Calculated properties

formula & space group & method & remark & energy relative to the P3221 phase [meV atom⁻¹] \\
\hline
Se (selenium) & C2/m, #12 & WC & doubtful: it includes the strain energy of another functional's geometry & 88.94 \\
cinnabar-type mercury telluride & - & WC & doubtful: it includes the strain energy of another functional's geometry & -0.40 \\
rutile-type silica & - & TPSS & doubtful: it includes the strain energy of another functional's geometry & 116.1 \\
BiAlO$_4$ & P3$_1$21, #152 & DFT-PBEsol & - & 0.00 \\
SnO$_2$ (tin dioxide) & P3$_1$21, #152 & SevenNet-l3i5 (machine-learned potential) & - & -0.41 \\
Te & Pmma & DFT (LDA) & doubtful: it includes the strain energy of another functional's geometry & 18.83 \\